## [TiCl₃(H₂O)₃] in aqueous solution, doublet state, octahedral geometry
B3LYP-D4/C-PCM with no outer waters results
shortest bonded Ti–Cl distance: 2.321 angstrom
max. Ti-Cl bond distance: 2.413 angstrom
min. Ti–water bond length: 2.109 angstrom
max. titanium–water bond length r(Ti–Ow): 2.188 angstrom